DFT results

[HSE06 + spin-orbit coupling] ZnSSe (75% Se)/In₀.₂₅Al₀.₅Ga₀.₂₅P interface on a (110) GaAs₀.₆₂₅P₀.₃₇₅ substrate (remark: this method failed a lab check: barrier for electrons): conduction band step from ZnS₀.₂₅Se₀.₇₅ to In₀.₂₅Al₀.₅Ga₀.₂₅P = 0.058 eV
[r2SCAN+rVV10 with HSE06 band edges] TbN (100) [Fm3̄m]/BP (110) [F4̄3m] heterostructure (remark: 4f levels left out): valence band step from BP to TbN = 0.91 eV, conduction band step from BP to TbN = -0.31 eV
[r2SCAN with HSE06 band edges] HfIr₃/InAlAs₂ (001) metal-semiconductor junction (remark: this method failed its lab check): n-SBH = 0.75 eV, p-SBH = 0.61 eV
[r2SCAN+rVV10] C2/m As2Te3(100) on Fm-3m LiH(100): work of separation = 0.17 J/m², shortest distance across the interface = 3.06 angstrom, interfacial dipole = 0.27 eV
[r2SCAN+rVV10] YSi₂ (112̄0) [P6/mmm]/K₂O (111) [Fm3̄m] stack (remark: this method failed a lab check: work of separation): work of separation = 0.36 J/m²
[r2SCAN+rVV10] Nb (110)/TaN-terminated TaN (112̄1) (ε-TaN structure) interface: interfacial separation = 1.81 angstrom
[r2SCAN+rVV10] ZrB₂ (112̄0) [P6/mmm]/Nb₃Te₄ (101̄0) [P6₃/m] stack: work of separation = 2.55 J/m², shortest distance across the interface = 2.14 angstrom, work function difference (ZrB₂ minus Nb₃Te₄) = 0.32 eV
[DFT (r2SCAN)] Be4B on Si(001): interfacial energy γ = 1.67 J/m²